Simulation summary

- MoSeTe in P-6m2, neutral Te-on-Mo antisite (next to 6 Se), 24-atom cell, from the pure elements: DFT (LDA) defect formation enthalpy ΔHf 4.53 eV
- HfZrSi2O8 in #119, neutral oxygen vacancy (site 1 of 2), 36 atoms per supercell, pure elements as reference: PW91 (remark: doubtful: it includes the strain energy of another functional's geometry) defect formation enthalpy ΔHf 5.61 eV
- Ga5AlAs6 in #156, neutral arsenic vacancy (site 2 of 6), 36 atoms per supercell, pure elements as reference: DFT-PBEsol (remark: doubtful) defect formation enthalpy ΔHf 3.07 eV
- Ti8N5 in #115, neutral nitrogen vacancy (site 3 of 4), Ti-rich environment, 26 atoms per supercell: DFT-PBEsol defect formation enthalpy ΔHf 0.27 eV
- ScNi2Si2 in I4/mmm, neutral Ni-on-Si antisite, 25-atom cell, from the pure elements: DFT (LDA) (remark: doubtful: it includes the strain energy of another functional's geometry) defect formation enthalpy ΔHf 1.70 eV
- SnGeSSe in R3m, neutral Sn interstitial, 28-atom cell, from the pure elements: DFT (r2SCAN) defect formation enthalpy ΔHf 2.49 eV
- HfZrGe2S2 in #99, neutral sulfur-on-germanium antisite defect, 24 atoms per supercell, pure elements as reference: PET-MAD-S 1.6 (machine-learned potential) defect formation enthalpy ΔHf -0.11 eV
- MgZn5O6 in #156, neutral oxygen vacancy (site 1 of 6), 36 atoms per supercell, pure elements as reference: DFT (r2SCAN) (remark: doubtful: it includes the strain energy of another functional's geometry) defect formation enthalpy ΔHf 4.44 eV
- WMoSSe3 in #31, neutral selenium vacancy (site 3 of 3), 24 atoms per supercell, pure elements as reference: vdW-DF-cx (remark: doubtful: it includes the strain energy of another functional's geometry) defect formation enthalpy ΔHf 3.46 eV
- In2SbBi in P4mm, neutral In-on-Sb antisite, 32-atom cell, from the pure elements: PET-MAD-S 1.6 (machine-learned potential) (remark: doubtful: it includes the strain energy of another functional's geometry) defect formation enthalpy ΔHf 0.37 eV
- GaAl2B3N6 in #8, neutral boron vacancy (site 2 of 3), 36 atoms per supercell, pure elements as reference: PET-OMat-S+D3(BJ) (machine-learned potential) defect formation enthalpy ΔHf 6.41 eV
- Ge2SiN4 in Imma, neutral N vacancy (next to 2 Ge and 2 Si), 28-atom cell, from the pure elements: PET-OMat-S (machine-learned potential) defect formation enthalpy ΔHf 2.17 eV